orthorhombic AuK (space group Cmcm, orthorhombic) / r2SCAN / formation energy from the elements -0.3 eV per atom
tetragonal In3AgCu2Mg8 (space group P4/mmm, tetragonal) / r2SCAN / formation energy from the elements -0.1 eV per atom
tetragonal ZrP2O6S (space group I-42d, tetragonal) / r2SCAN+rVV10 / formation energy from the elements -2.4 eV per atom
orthorhombic Rh2Li2H3 (space group Cmmm, orthorhombic) / r2SCAN / formation energy from the elements -0.3 eV per atom
orthorhombic Fe2O3 (space group Imm2, orthorhombic) / r2SCAN+U / formation energy from the elements -1.5 eV per atom; vs lab value: Fe2O3 (haematite, R-3c): formation enthalpy -824.2 kJ/mol (298.15 K)
B1 ScAs / r2SCAN / formation energy from the elements -1.6 eV per atom; vs lab value: formation enthalpy -65.2 kcal/mol (NaCl structure)
rhombohedral ThTeS (space group R3m, rhombohedral) / HSE06+D3 / formation energy from the elements -1.7 eV per atom
tetragonal CdCuAgSiSe4 (space group I-4, tetragonal) / HSE06 / formation energy from the elements -0.5 eV per atom
LiAlSb4O8 (space group P-4b2) / r2SCAN / formation energy from the elements -1.9 eV per atom
trigonal Bi2SrO6 (space group P-31m, trigonal) / r2SCAN / formation energy from the elements -1.5 eV per atom
LiMg6Ga3 (space group P63mc) / PBEsol / formation energy from the elements -0.1 eV per atom
SrCoSi3 (space group I4mm) / r2SCAN / formation energy from the elements -0.4 eV per atom
hexagonal Ti4LaBa3O12 (space group P63/mmc, hexagonal) / r2SCAN / formation energy from the elements -3.4 eV per atom
monoclinic Cs2GeO3 (space group C2/m, monoclinic) / r2SCAN / formation energy from the elements -1.9 eV per atom
Ti2InN (space group P63/mmc) / r2SCAN / formation energy from the elements -1.2 eV per atom
monoclinic MoY2O6 / r2SCAN / formation energy from the elements -3.2 eV per atom